With DD-RSH-CAM, we obtain for chromium replacing hafnium (CrHf) in hafnium zirconate [P-1, No. 2] (an ordered alloy) (remark: this method missed its lab check on levels) an emission linewidth at 300 K for hole capture by the -2 charge state of 0.92 eV.
Calculations on electron ionization of gaseous CoCl<sub>2</sub>(NH<sub>2</sub>) with neutral loss of CoCl<sub>2</sub> to leave NH<sub>2</sub>⁺ and 2 free electrons with CCSD(T)//ωB97X-D3(BJ) (remark: not checked against measurements) yield a thermochemical threshold at 0 K of 12.56 eV.
With r²SCAN, we obtain for an O atom (of a hydroxyl; neighbours Zn at 1.98 Å (which has 4 O), In at 2.32 Å (6 O), In at 2.37 Å (7 O); H at 0.990 Å; 0.99 Å from the defect) at interstitial H (charge -1; as a hydroxyl; nearest metals In at 2.6 Å, Zn at 2.6 Å, Ga at 2.7 Å, In at 2.7 Å and In at 2.7 Å) in InGaZnO<sub>4</sub> in the amorphous phase (remark: not checked against measurements; a learned potential made the glass; metals trap two of the electrons, and in HSE06 such forms are almost never as stable as charge +1; without the cell's charged background, about 0.2 eV higher per unit of positive charge; with the core hole its sign may differ) an initial-state O 1s core-level shift (CLS) from the mean O binding energy in the defect-free film of -0.38 eV and an O 1s BE shift (initial state only, same atom, defective minus pristine) of -0.80 eV.
With HSE06 at r²SCAN's lattice, we obtain for a fluorine interstitial defect neighboring selenium at a substitutional site (F<sub>i</sub>–Se<sub>Si</sub>) in diamond cubic elemental silicon [Fd-3m, No. 227] (charge +1, C1 symmetry, local vibrational mode: the only one, mainly a stretch of Si-F) a vibrational wavenumber in the harmonic approximation using a cell with 64 sites and a single k point of 833 1/cm.
Calculations on the surface reaction Ir(CH<sub>2</sub>CHCH<sub>2</sub>)(CO)<sub>3</sub>(ads) + O(ads) → Ir(CH<sub>2</sub>CCH<sub>2</sub>)(CO)<sub>3</sub>(ads) + OH(ads) on Ir(111) with harmonic transition-state theory on rev-vdW-DF2 (remark: this method missed its lab check on barriers; a bond is so stretched that an adsorbate may be little more than its pieces; a ligand is bound by another atom than usual; the barrier may be far too high, as the path may not begin at the reactant's lowest pose) yield a log10 of the forward rate coefficient in s⁻¹ per surface site at 200 °C, for unit coverages of the reactants of -1.0, a log10 of the forward rate coefficient in s⁻¹ per surface site at 300 °C, for unit coverages of the reactants of 1.5 and a log10 of the forward rate coefficient in s⁻¹ per surface site at 400 °C, for unit coverages of the reactants of 3.3.
With HISS, we obtain for a hydrogen interstitial defect (H<sub>i</sub>) in diamond-cubic germanium (net spin 0 μB at charge +1 and 1 μB at charge 0) (remark: one charge is never the lowest (negative U)) an offset ΔQ of the potential energy curve minima for charge states +1 and 0 of 1.24 amu^½ Å and a maximum displacement of any atom between the q = +1 and q = 0 geometries of 0.04 Å.
Calculations on fluorine replacing nitrogen neighboring boron replacing gallium (FN–BGa) in wurtzite gallium(III) nitride [P6<sub>3</sub>mc, No. 186] (charge +2, Cs symmetry, local vibrational mode: the 6th highest of 9, mostly of atoms other than the defect's B and F, in a phonon gap) with r²SCAN (remark: its lab check passed, but had no case like this) yield a harm. freq. of 483 1/cm.
Calculations on the aqueous conversion of [TiF2(OH)2(H2O)2] (distorted octahedral, singlet) to [TiF2(OH)2(H2O)] (trigonal bipyramidal, singlet) (balanced by liquid water) with PBE0-D3(BJ)/SMD//B3LYP-D4 with no outer waters (remark: not checked against measurements) yield a standard Gibbs free energy change at 25 °C of 1.2 kJ/mol.
With ωB97X-D3(BJ), we obtain for the reactant complex of the gas-phase reaction Hf(CH3O)3Cp + Si(O)(OSiH3)2 → Hf(OSi(OSiH3)2(cyclo[CHCHCHCHCH]))(CH3O)3 (singlet; second reactant: a molecular model of a silanone, which is an Si=O; surface modeled: silica) a Hf-C internuclear distance for the bond broken in going from reactants to products of 2.61 Å, a Mayer bond order of the Hf–C bond broken in the reaction of 0.67, a Hf–O distance (bond formed in the reaction) of 4.25 Å, a Hf–O Mayer BO (bond made in the reaction) of 0.00, a Si–C distance (bond formed in the reaction) of 1.95 Å and a Si–C Mayer BO (bond made in the reaction) of 0.79.
Calculations on the HF-promoted aqueous hydrolysis of the Si-Si bond of Si(OH)<sub>3</sub>-SiH<sub>3</sub> (Si cluster model) (3 further explicit waters, etchant at 1 mol/L, an alternative to the lowest path found, associative path) with ωB97M-V/SMD//B3LYP-D4 (remark: this method missed its lab check; a structure keeps a stray imaginary mode) yield a Gibbs free energy barrier at 25 °C (largest rise from the reactants or any preceding minimum) of 111.2 kJ/mol.
With rev-vdW-DF2, we obtain for the reaction Ta(Cp)* → Ta* + (Cp)* on Al-terminated Al3Ta(110) a d(Ta–C) at the transition state for the bond being cleaved of 3.35 Å, a transition-state imaginary-mode wavenumber with immobile slab atoms, sign dropped of 30 1/cm, a net QTAIM charge on the adsorbate in the transition state of -1.07 e and a ZPE correction to the forward barrier of -0.07 eV.
With harmonic transition-state theory on optB88-vdW//rev-vdW-DF2, we obtain for H transfer from adsorbed Mo(N(CH<sub>3</sub>)<sub>2</sub>)4 to the surface to form Mo(CH<sub>3</sub>NCH<sub>2</sub>)(N(CH<sub>3</sub>)<sub>2</sub>)3* + H* on Mo(110) already covered with 14.3 Si atoms/nm² (1.75 nm² cell) (remark: the same calculation in rev-vdW-DF2 missed its lab check on clean surfaces' barriers) a log10 of the reaction probability per incident gas molecule at 300 °C of 0.0.